diamond cubic Si in Fd-3m, point defect Mn_i, charge 0, spin 3/2, about C3v symmetry, nucleus: Si with 4 Si at 2.34 to 2.40 Å and 1 Mn at 2.78 Å, 2.78 Å from the atom with the most spin, mean of 3 alike | PBEsol on HSE06 geometries | ∫(ρ↑ − ρ↓) dV over the atom's Voronoi cell: -0.010 electrons